Calculated properties

With r2SCAN+rVV10, we obtain for triclinic ZnFeAl2Te6 (P1, triclinic) a ρ_calc of 5.26 g cm⁻³, a signed distance to the hull of all other phases (positive above) of 103 meV per atom and an atomization energy per atom of 3.23 eV per atom.

With r²SCAN, we obtain for rhombohedral CoGaGe (R-3m, rhombohedral) a volume of 14.6 Å^3/atom.